First-principles data

trigonal WMo2O6 (P-31m, #162) | r²SCAN+U | average volume per atom 11.3 Å^3/atom
Ba2CeCd2As4 (R-3m), temperature: 600, bands: hse06, carriers: holes, doping: 19 | phonons at Γ and the response to a field (r²SCAN) | relative permittivity εr (static, AMSET input) 24.2 | ħω_po 22 meV